the Sc-Rh-Zn compound Sc<sub>3</sub>Rh<sub>4</sub>Zn (R-3m, #166) was studied in r2SCAN meta-GGA, where its volume per atom equals 15.6 Å³ per atom.
RbBa<sub>2</sub>AcF<sub>8</sub> (rubidium barium actinium fluoride) (I-4m2, #119) was studied in r2SCAN meta-GGA, where its mean Rb Bader volume equals 24.2 Å3, its mean Ba Bader volume equals 24.4 Å3, its mean Ac Bader volume equals 21.7 Å3 and its mean F Bader volume equals 16.5 Å3.
Within r2SCAN meta-GGA, BaAl<sub>2</sub>Ge<sub>2</sub> (barium aluminum germanide) (I4/mmm, #139) is found to have a shear modulus of 23.7 GPa, a Young's modulus of 61.6 GPa, a Poisson's ratio ν of 0.30, a density ρ of 4.70 g cm⁻³, a B of 49.6 GPa and a universal anisotropy index A^U of 0.52.
Within r2SCAN meta-GGA, BaSrIr<sub>2</sub>N<sub>2</sub> (barium strontium iridium nitride) (P-4m2, #115) is found to have an average net Bader charge per Ba atom of 1.36 e, an average net Bader charge per Sr atom of 1.47 e, an average net Bader charge per Ir atom of -0.14 e and an average net Bader charge per N atom of -1.28 e.